With DD-PBE0 on HSE06 geometries, we obtain for Se on P's site next to a vacancy of P in zinc-blende InP [F-43m] (charge +1, spin 1/2, about C1 symmetry, nucleus: P with 4 In at 2.55 to 2.56 Å, 2.55 Å from the atom with the most spin) (remark: this charge is never the stable one; the isotropic part lacks core polarization) an isotropic component of the phosphorus-31 hyperfine tensor of 123 MHz and a ³¹P anisotropic hyperfine coupling constant b (A∥ = a + 2b) of 21.7 MHz.

Calculations on an Au-on-Ga substitution in zinc-blende gallium(III) phosphide [F-43m] (charge -1, spin 1/2, about Cs symmetry, nucleus: P with 3 Ga at 2.33 to 2.35 Å and 1 Au at 2.42 Å, with the most spin) with DD-PBE0 on HSE06 geometries (remark: the isotropic part lacks core polarization) yield an isotropic component of the phosphorus-31 hyperfine tensor of 229 MHz and a ³¹P anisotropic hyperfine coupling constant b (A∥ = a + 2b) of 92.2 MHz.

Calculations on a P-on-Si substitution adjacent to a Ti-on-Hf substitution in hafnon (hafnium orthosilicate) (charge -1, spin 1, about Cs symmetry, nucleus: P with 4 O at 1.51 to 1.56 Å, part of the defect, 3.17 Å from the atom with the most spin) with PBEsol on HSE06 geometries (remark: the isotropic part lacks core polarization; in a test radical the isotropic part was over 25% off the all-electron value) yield an isotropic component of the phosphorus-31 hyperfine tensor of 3.29 MHz and a ³¹P anisotropic hyperfine coupling constant b (A∥ = a + 2b) of 1.44 MHz.

Calculations on P on N's site next to interstitial N in wurtzite GaN [P63mc] (charge 0, spin 1/2, about Cs symmetry, nucleus: P with 1 N at 1.61 Å and 4 Ga at 2.17 to 2.67 Å, part of the defect and with the most spin) with PBEsol on HSE06 geometries (remark: the isotropic part lacks core polarization; in a test radical the isotropic part was over 25% off the all-electron value) yield an isotropic component of the phosphorus-31 hyperfine tensor of 121 MHz and a ³¹P anisotropic hyperfine coupling constant b (A∥ = a + 2b) of 200 MHz.